Calculated properties

compound	space group	theory	remark	formation energy referenced to the Pm phases of WMoS$_2$Se$_2$ and WMoTe$_2$Se$_2$ [meV atom⁻¹]
W$_2$Mo$_2$Te$_3$SSe$_4$	Pm, No. 6	revTPSS	doubtful: it includes the strain energy of another functional's geometry	10.81